Formula  Symmetry  Method  Volume [Å³ per atom]
Bi2OSF2  Pmc21  r²SCAN+rVV10  17.1
K$_2$Li$_2$ThSe$_4$  C2/m  r²SCAN+rVV10  26.8
BaZn$_2$Sn$_2$O$_7$  I4/mmm  DFT (r2SCAN)  12.4
YSc2Pd2  P4/mbm  DFT (r2SCAN)  21.1
Sc$_4$CoPt$_2$Zn  R-3m  DFT (r2SCAN)  17.4
Sc$_2$ZrGa$_2$  P4/mbm  DFT (r2SCAN)  20.2
Sc$_2$IrAgC  P4/mmm  DFT (r2SCAN)  16.4
PdSeI2  P-1  r²SCAN+rVV10  30.1
K$_2$VBr$_4$F$_2$  I4/mmm  r²SCAN+U+rVV10  25.8
C$_7$H$_4$AgNO$_2$S$_2$  P2$_1$/c  r²SCAN+rVV10  11.8
V2NiRh5  I4/mmm  DFT (r2SCAN)  13.1
Ca$_3$Ni$_6$Pd$_2$Pt  R-3m  DFT (r2SCAN)  15.5
V6IrAl  Pm-3  DFT (r2SCAN)  13.5
Au2 Ce1 Ge1 Zn1  I4mm  DFT (r2SCAN)  20.3
CaTaF$_7$  P2$_1$/m  DFT (r2SCAN)  12.1
BaVN$_2$  Cmce  DFT (r2SCAN)  16.5